Simulation summary

According to LDA, a 2D form of InSe in R3m, #160 (1 monolayer) has a formation energy of -0.46 eV/atom.

According to PBE, the PbFCl-type BaFI(100) surface (slab thickness = 11.5 Å) has a valence band maximum below the vacuum level of 4.95 eV.

According to PBEsol, ordered Ba$_{0.5}$Sr$_{0.5}$HfO$_3$ in No. 121 has a lattice parameter a of 5.795 Å, a unit cell dimension c of 8.318 Å, a density of 8.061 g/cc, a ⟨d$_{NN}$⟩ of 2.201 Å and a minimum nearest-neighbour distance of 2.079 Å.

According to PET-MAD-S 1.6 (machine-learned potential), HfSiC$_{2}$ in Cm, #8 has a mean atomic volume of 12.6 Å³ per atom.

According to AM05, a C-for-As substitution (C$_\text{As}$) in B3 AlAs (site fraction 1/16) has a calculated largest energy gap near the Fermi level of 1.257 eV and a calculated HOMO-LUMO energy gap ΔE$_{HL}$ of 0.000 eV. Experiment gives undoped AlAs (F-43m) a band gap of 2.16 eV (approximate).

According to PBEsol, MnAu$_{2}$ in I4/mmm, #139 has a mean atomic volume of 16.0 Å³ per atom.

According to PBE, Ga$_{5}$AlPN$_{2}$As$_{3}$ in Pm, #6 (remark: doubtful: it includes the strain energy of another functional's geometry) has an energy of mixing ΔE$_{mix}$ (reference states: Ga$_{5}$AlP$_{3}$As$_{3}$ and Ga$_{5}$AlN$_{3}$As$_{3}$, both in space group Pm) of 56.36 meV per atom.

At the PBE level, Pt2SiGe in Pmc21 shows an average distance from Ge to its 8 nearest neighbors of 2.689 Å.